Simulation summary

- SiGeP2O (space group P21): HSE06@PBE computed electronic band gap 1.98 eV
- InAlO3 (space group P63/mmc), +0.5% biaxial strain in the (0001) plane: GGA-PBEsol out-of-plane strain ε⊥ for the (0001) orientation -0.439 %
- Zn4Se3S (space group P-43m): PBE+D3(BJ)+U computed Eg^dir 1.829 eV
- VCo3N (space group Pm-3m): GGA-PBE average volume per atom 10.5 Å3/atom